Calculated properties

crystal  space group  system  theory  remark  result
HgCuInSiS₄  I4̄  using the AgCuHgSiS₄ cell parameters  HSE06  doubtful  calculated smallest valence-to-conduction band gap at the same k-point 0.994 eV
LaAl₂Ca  Fm3̄m  -  LDA  -  enthalpy of formation -0.29 eV/atom
Ga2SeTe2  Cc  -  MACE-MPA-0 (machine-learned potential)  -  atomic volume 31.1 Å³/atom
Ni₂V  Cmcm  -  PBEsol+DMFT  -  calculated VBM–CBM gap 0.00 eV
Al₈PAs₆Sb  R3m  -  PBEsol0  -  calculated VBM–CBM gap 1.57 eV
TiLi₃NaS₄  P4̄3m  -  PBEsol  -  bulk modulus 24 GPa
SnCdPb₄Te₆  P3̄m1  -  r2SCAN  -  enthalpy of formation -0.45 eV/atom
IrPd3Cu4  P4/mmm  -  PBEsol  -  atomic volume 13.0 Å³/atom